Calculated properties

ZnRuO4 in P2/c was studied in r²SCAN, where its bulk modulus equals 162 GPa. Within r²SCAN, orthorhombic TiTaRh in Cmcm is found to have a bulk modulus of 204 GPa.